Crystal, Space group, Theory, Lowest optical phonon at the zone centre (negative if imaginary) [cm⁻¹]
Cd3Hg2S3Se2, C2, PET-MAD-S 1.6 (machine-learned potential), 27.23